Simulation summary

DD-r2SCAN predicts that a complex of substitutional magnesium on the silicon site and a nitrogen vacancy in beta-silicon nitride (ground-state configuration in each charge state) (remark: not checked against measurements) has a lowest eigenvalue of the elastic dipole tensor in charge state -1, with the Fermi level at the VBM (positive for lattice expansion) of -2.1 eV, an intermediate principal value of the elastic dipole tensor (positive = expansive) for charge state -1, Fermi level at the VBM of 7.0 eV and a largest principal elastic dipole component, q = -1, Fermi level referenced to and set at the VBM (positive sign for lattice dilation) of 12.0 eV.

PBEsol gives Mo at the coincidence interface of Rh(111) with β-Si3N4(0001) (one solute atom per 1.56 nm², matched at 25:3 surface cells, rotated by 30°, Si3N4 strained by 2% and 2%) (remark: not checked against measurements; an idealized interface, with no sites tried inside the Si3N4) a segregation energy at the most stable site, relative to a substitutional site in bulk Rh (negative = favorable segregation) of -0.23 eV.

r2SCAN + Boltzmann transport with a constant mean free path predicts that rock-salt TiN in Fm-3m (r2SCAN structure) (remark: this method missed its lab check) has a 1/(e·abs(mean RH)) at 295 K of 7.15 ×10²² cm⁻³ and a Hall mobility μH at 295 K per nanometer of mean free path of 1.45 cm²/(V s).

rev-vdW-DF2 predicts that an atomic Mo adlayer on molybdenum (321) (periodic surface cell of 1.11 square nanometres) has a work function at a coverage of 16.2 per nm² of 4.45 eV and a mean atoms-in-molecules (Bader) net charge per adsorbate at 16.2 per square nanometre of -0.05 e.

HSE06 + Boltzmann transport with a constant mean free path predicts that AlAgLi2 in F-43m, #216 (after r2SCAN structural relaxation) (remark: the same calculation in r2SCAN missed its lab check) has a 1/(e·abs(mean RH)) at 295 K of 10.1 ×10²² cm⁻³ and a Hall mobility μH at 295 K per nanometer of mean free path of 0.695 cm²/(V s).

LAK ΔSCF on r2SCAN geometries predicts that an O atom (neighbours Ga at 1.87 Å (which has 4 O), Zn at 2.01 Å (4 O), In at 2.14 Å (5 O), In at 2.43 Å (5 O)) in a-InGaZnO4 (low density, 5.53 g/cc) (pristine structure from quench run 4) (remark: not checked against measurements; a learned potential made the glass) has an O 1s binding energy relative to the average for oxygen in the defect-free film of 0.87 eV.

transition-state theory on rev-vdW-DF2//r2SCAN+rVV10 (no better than guessing on published processes) gives the initial uptake of tricarbonyl(trimethylenemethane)ruthenium after the inhibitor bis(dimethylamino)dimethylsilane (100 Pa; a layer with a one-molecule gap in each cell wherever it stays, which leaves Co(0001) and SiOCH with none) on bare Co(0001) versus methylated amorphous SiO2 (a model of SiOCH), with 2.8 Si-CH3 and 1.4 OH per nm² (precursor at 10 Pa) (remark: this method missed its lab check on sticking probabilities; first steps on ideal surfaces, not a film's selectivity; one patch of a glass that a learned potential made; the limits are for a further step that takes 1 s or no time; the slab may have a lower form; this approach missed its lab check on selectivity; uptake on Co(0001) may be too high; uptake on SiOCH may be too low) a lower bound on the base-10 logarithm of the uptake rate on Co(0001) relative to SiOCH at 250 °C of 9.9, a lower bound on the base-10 logarithm of the uptake rate on Co(0001) relative to SiOCH at 350 °C of 9.0, an upper limit of the common logarithm of the uptake rate on Co(0001) divided by that on SiOCH, 250 °C of 12.3 and an upper limit of the common logarithm of the uptake rate on Co(0001) divided by that on SiOCH, 350 °C of 13.1.

PBEsol ΔSCF on HSE06 geometries predicts that the mean line of the regular O atoms inside the β-Ga2O3 in a stack of a-SiO2/β-Ga2O3(010) (remark: one small model of the interface) has a core-level O 1s binding energy (from the valence band maximum of β-Ga2O3, calibrated to one measured line) of 529.07 eV.

optB88-vdW//r2SCAN+rVV10 predicts that the reaction HfCp(NMe2)3 → C11H22HfN3* + H* (by C-H scission; HfCp(NMe2)3 = (cyclopentadienyl)tris(dimethylamido)hafnium) at a full inhibitor layer of diethyl sulfide (bound by Et2S → C4H9S* + ½ H2; 2.7 per nm²), less one molecule per cell, on bare Cu(111) slab (1.48 nm² periodic slab model) (remark: not checked against measurements) has a final-state energy with products adsorbed, relative to reactants at infinite separation of -0.30 eV.

ωB97M-V//ωB97X-D3(BJ) gives the gas-phase dissociative ionization e⁻ + NiH(dmap) → Ni(dmap) + H⁺ + 2 e⁻ (dmap: 1-dimethylamino-2-propoxo) (remark: not checked against measurements) a thermodynamic threshold energy at 0 K of 16.28 eV.

r2SCAN predicts that an O vacancy in the interfacial region of orthorhombic Hf0.5Zr0.5O2(100) on amorphous SiO2 (0.7 Å into the orthorhombic Hf0.5Zr0.5O2 from interface 1, total charge 0, reaction: the O vacancy + H2 → 2 H on its cations) (remark: one path at one site in one model; the start was held apart, and is no minimum; the H2 is bound to the site; a doubtful saddle; no saddle lies above both ends; more than one step, with one saddle converged; not checked against measurements) has a forward activation energy of 0.00 eV.

harmonic transition-state theory on RPBE//rev-vdW-DF2 predicts that SiH2Cl2_ad → SiH2Cl_ad + Cl_ad on PtSi (011) (Si-terminated, axes b < a < c) has a log10 of the backward rate constant in site⁻¹ s⁻¹ at 300 °C and unit coverages of -4.8 and a log10 of the reactive uptake coefficient per gas-surface collision at T = 300 °C of -11.4.

PBEsol predicts that Ta_6 on α-Al2O3(0001) with 15.3 μ-OH per nm² (hydroxylated surface) (lowest-energy structure found, unreacted with the surface) (remark: the same calculation in r2SCAN+rVV10 missed its lab check; rests on an intact structure that is metastable against reacting with the surface) has an energy released per atom when isolated adatoms aggregate into the cluster (positive if exothermic) of 4.33 eV, a binding energy of one atom to the rest of the adsorbed cluster, relative to an isolated adatom (positive if bound) of 5.62 eV, an E/atom above the bulk metal of 2.97 eV, an Eb/n relative to isolated gas-phase atoms (positive = bound) of 5.97 eV, an energy cost of dividing into two surface-bound clusters with 4 and 2 atoms of 6.78 eV and an energy cost of dividing into two surface-bound clusters with 3 and 3 atoms of 7.86 eV.

HSE06 on r2SCAN geometries predicts that an H atom (neighbours Zn at 1.67 Å (which has 4 O), Zn at 1.72 Å (3 O); nearest O at 2.33 and 2.37 Å) at interstitial H (charge 0; as H on metal; nearest metals Zn at 1.7 Å, Zn at 1.7 Å, Zn at 2.5 Å, Zn at 2.9 Å and Zn at 3.0 Å) in amorphous In-Zn-O with In:Zn = 1:5 (remark: a learned potential made the glass; the structure isn't a minimum in HSE06; this form is never the stable one in HSE06) has an integrated s spin density within the atom's PAW sphere of 0.181 electrons.

r2SCAN gives a regular Hf-O bond near the interface of amorphous HfO2 on amorphous InGaZnO4 (1.5 Å into the amorphous HfO2 from interface 2, total charge 0, reaction: Hf-O + H2 → Hf-H + H-O) (remark: one path at one site in one model; not checked against measurements) an EIS − E(site⁰) − E(H2, gas) of 1.46 eV and a formation energy of the final state from the neutral site and gas-phase H2 of 1.86 eV.

B2GP-PLYP-D3(BJ)//ωB97X-D3(BJ) gives dissociative ionization of gaseous Ta(NH2) to Ta + NH2⁺ + 2 e⁻ by electron impact (remark: not checked against measurements; spin-contaminated; an atom's spin-orbit lowering may be too small) a thermodynamic threshold energy at 0 K of 14.98 eV.